1. reaction (Cp)* → CHCHCHCHCH* on Co/Si-terminated CoSi2(110): harmonic transition-state theory on r²SCAN+rVV10//rev-vdW-DF2 (remark: the same calculation in rev-vdW-DF2 missed its lab check on barriers) lg(k_fwd/s⁻¹) at 200 °C 6.9, lg(k_fwd/s⁻¹) at 300 °C 8.2, lg(k_fwd/s⁻¹) at 400 °C 9.0, log10 of the reverse rate constant in s⁻¹ at 300 °C 6.1
2. the reaction BHOC(CH3)(CHC(CH3)(O))* → acac* + BH* on Pt(111), acac: acetylacetonate: harmonic transition-state theory on RPBE//rev-vdW-DF2 lg(k_fwd/s⁻¹) at 200 °C 2.4, lg(k_fwd/s⁻¹) at 300 °C 4.3, lg(k_fwd/s⁻¹) at 400 °C 5.6, log10 of the site-normalized backward rate constant in s⁻¹ at unit coverages, 300 °C 7.1